## B penetration TS at CoSi₂(111) (Si-terminated), 2.0 B/nm², most stable subsurface site at depth ≤ 2.58 Å ↔ most stable site at depth 2.58–5.16 Å
rev-vdW-DF2 results
B z-coordinate relative to the top atoms of the clean slab (positive towards vacuum): -2.88 Å
B–Si nearest-neighbour distance: 1.96 Å
B–Co nearest-neighbour distance: 2.14 Å
Bader charge on B: -0.71 e

## CH₂CHC(C)O* dissociation to CHCHC(C)O* + H* at the (10-15) surface of ruthenium
rev-vdW-DF2 results
remark: not checked against measurements
ΔE_rxn (species adsorbed separately): 0.07 eV

## gaseous GeEt2, name: diethylgermanium
CCSD(T)//ωB97X-D3(BJ) results
remark: not checked against measurements
vertical ionisation energy (VIE): 8.12 eV
IP_ad: 7.69 eV
E(neutral) − E(anion) with both at the neutral equilibrium geometry: 0.54 eV
adiabatic EA: 0.65 eV
vertical photodetachment energy of the anion: 0.69 eV

## CH₃NH₂* → CH₂NH₂* + H* on the Al-terminated Al₃Ti(110) surface
harmonic transition-state theory on rev-vdW-DF2 results
remark: this method missed its lab check on barriers
log10(k_f/s⁻¹) at 200 °C: -3.7
log10(k_f/s⁻¹) at 300 °C: -0.9
log10(k_f/s⁻¹) at 400 °C: 1.1
log10 γ at 300 °C, γ = reaction probability per gas-surface collision: -8.8

## zincblende GaSb [F-43m, no. 216], W at the Ga position
r²SCAN+rVV10 results
closest tungsten–antimony distance, charge state +1: 2.67 Å
off-centre displacement of the W atom at charge +1: 0.11 Å

## (101) surface of α-cristobalite SiO₂ with 4.9 Q³ silanols per nm², reaction O-H* + SiH3(NiPr2) → O-SiH2(NiPr2)* + H2 (first ligand exchange), simulation box cross-sectional area: 1.63 nm2
RPBE//r²SCAN+rVV10 results
remark: not checked against measurements
adsorption energy prior to reaction (negative values indicate binding): 0.24 eV
net energy change from isolated reactants to isolated products: -0.46 eV
final-state energy with the by-product desorbed, referenced to the isolated reactants (best site found): -0.62 eV
ΔE_rxn from separated reactants to products still adsorbed on the surface: -0.44 eV
gaseous product desorption energy: -0.02 eV

## tetragonal (P42/nmc) ZrO2 with Al on 6.25% of the cation sites, compensating vacancies on 1.56% of the O sites and uncompensated vacancies on 1.56% of the O sites, stress-free, one quasi-random Zr30Al2O62 cell
LDA results
remark: the same calculation in r2SCAN+rVV10 missed its lab check
mean static dielectric constant at fixed strain: 37.4
smallest principal component of the clamped static dielectric tensor: 22.2
intermediate principal component of the static permittivity tensor (clamped): 42.7
largest eigenvalue of the static dielectric tensor at fixed strain: 47.3

## In₂O₃ in the amorphous phase, In atom (bonded to 5 O and 1 H; to 5 O without the defect; 2.34 Å from the defect) at an O vacancy holding one H (charge +1; as H on metal; the missing O was bonded to 3 In; nearest metals In at 2.3 Å, In at 2.7 Å, In at 2.8 Å, In at 2.8 Å and In at 3.6 Å)
r2SCAN results
remark: such values missed their lab check, which had only other elements; a learned potential made the glass
C_Q(¹¹⁵In): 215 MHz
electric-field-gradient (EFG) asymmetry η: 0.66

## monoclinic ZrO₂ [P2₁/c, no. 14], interstitial H atom neighboring C at the O position, charge +3, at a 3-fold site of O, C1 symmetry, local vibrational mode: the 4th highest of 5, mainly a stretch of O-C
r2SCAN results
remark: its lab check passed, but had no case like this
Δω_harm (¹²C→¹³C at defect C): -22.2 1/cm
¹⁶O → ¹⁸O isotope shift of the harmonic frequency for an O atom 1.44 Å from the defect C atom: -18.0 1/cm

## clean Cu(111), reaction [C4H6O2]H* + RuO4 → [C4H6O2]ORuO2(OH)* at a full inhibitor layer of butanoic acid (bound by nPrCOOH → C4H7O2* + ½ H2; 6.1 per nm²), surface cell area 1.48 nm², p = 10 Pa
transition-state theory on rev-vdW-DF2//r²SCAN+rVV10 results
remark: not checked against measurements; an unconfirmed saddle; the adsorbed precursor is ionized, so this holds only at about one per cell; with estimated vibrations
log10 of the net rate per site in s⁻¹ at 150 °C, for this reaction in the absence of competing ones: -7.8
log10 of the net rate per site in s⁻¹ at 250 °C, for this reaction in the absence of competing ones: -6.3
log10 of the net rate per site in s⁻¹ at 350 °C, for this reaction in the absence of competing ones: -5.3

## sublimation In2(C6H12NO)2(Me)4(s) → In2(C6H12NO)2(Me)4(g) (C6H12NO has SMILES CC([O-])=NC(C)(C)C), molecular crystal, space group P-1, hypothetical packing copied from the Al analogue
r²SCAN+rVV10//rev-vdW-DF2 results
remark: the same calculation in rev-vdW-DF2 missed its lab check on differences between like compounds
magnitude of the static lattice energy (vibrations neglected): 127.6 kJ mol⁻¹
latent heat of sublimation at 298 K: 120.5 kJ mol⁻¹

## CH₂CH* dissociation to C₂H₂* + H* at the (110) surface of tungsten
harmonic transition-state theory on rev-vdW-DF2 results
remark: this method missed its lab check on barriers
log10(k_f/s⁻¹) at 200 °C: 12.1
log10(k_f/s⁻¹) at 300 °C: 12.2
log10(k_f/s⁻¹) at 400 °C: 12.3
common logarithm of the rate constant of the back reaction in s⁻¹ per site, at 300 °C and unit coverages: 0.3